Simulation summary

Q: What does mBEEF give for Mn4Rh4BiSb3 (P-43m) (remark: doubtful: it includes the strain energy of another functional's geometry)?
A: The formation energy is -0.45 eV per atom.

Task: estimate the r2SCAN meta-GGA result for In2CuAu (Amm2).
Answer: formation energy -0.05 eV per atom

Task: estimate the r2SCAN meta-GGA result for AgHg2AlTe4 (I-42m).
Answer: formation energy -0.32 eV per atom

Q: What does HSE06 hybrid DFT give for CaIrGa3 (I4mm) (remark: doubtful: it includes the strain energy of another functional's geometry)?
A: The formation energy is -0.54 eV per atom.

Task: estimate the r2SCAN meta-GGA result for Sc3CoPd2Ag3Zn3 (Imm2).
Answer: formation energy -0.39 eV per atom

Q: What does HSE06 hybrid DFT give for Zn3MoO6 (R3) (remark: doubtful: it includes the strain energy of another functional's geometry)?
A: The formation energy is -1.61 eV per atom.

Task: estimate the HSE06 hybrid DFT result for Ag2HgSiSe3Te (Cm).
Answer: formation energy -0.32 eV per atom

Task: estimate the SCAN+rVV10 result for PtS2O8 (C2/m) (remark: doubtful: it relaxed to a cell whose proportions differ from the given one's by over 8%).
Answer: formation energy -1.17 eV per atom

Q: What does r2SCAN meta-GGA give for Ag2AuTeSe3Br (Cm)?
A: The formation energy is -0.14 eV per atom.

Q: What does r2SCAN meta-GGA give for ScPt2In (P63/mmc)?
A: The formation energy is -1.00 eV per atom.

Task: estimate the DFT (PBEsol) result for Ba4AsSe2F (P2/m).
Answer: formation energy -2.01 eV per atom

Task: estimate the RPA@r²SCAN result for Cs2InSb (Amm2).
Answer: formation energy -0.43 eV per atom

Q: What does optB88-vdW give for In3GaNP2As (Pm) (remark: doubtful: it includes the strain energy of another functional's geometry)?
A: The formation energy is -0.14 eV per atom.

Task: estimate the HSE06 hybrid DFT result for In2Mg (I4/mcm).
Answer: formation energy -0.02 eV per atom

Task: estimate the r²SCAN+rVV10+SOC result for TiSeTe (C2/m) (remark: doubtful: it includes the strain energy of another functional's geometry).
Answer: formation energy -1.08 eV per atom

Task: estimate the DFT (PBEsol) result for ScCdGaAl (Pmmm).
Answer: formation energy -0.41 eV per atom

Task: estimate the PET-MAD-S 1.6 (machine-learned potential) result for GaIn4As3Sb2 (R3m).
Answer: formation energy -0.31 eV per atom

Q: What does HSE06 hybrid DFT give for MnFe2Ge3 (Cmmm) (remark: doubtful)?
A: The formation energy is 0.02 eV per atom.

Q: What does PET-OMAD-S (machine-learned potential) give for Tl3InP2Sb2 (C2)?
A: The formation energy is 0.13 eV per atom.

Q: What does DFT (PBEsol) give for ordered Mg0.5Cd0.5Cu (Fm-3m)?
A: The formation energy is -0.04 eV per atom.

Task: estimate the DFT-LDA result for Ca2Ag3 (P-3m1) (remark: doubtful: it includes the strain energy of another functional's geometry).
Answer: formation energy -0.12 eV per atom

Q: What does MACE-MPA-0 (machine-learned potential) give for Co7Ge (Fm-3m)?
A: The formation energy is -0.01 eV per atom.

Task: estimate the SevenNet-0 (machine-learned potential) result for CdZrPbO5 (P-1).
Answer: formation energy -1.80 eV per atom

Task: estimate the HSE06 hybrid DFT result for TiPd5Sb (P4/mmm).
Answer: formation energy -0.68 eV per atom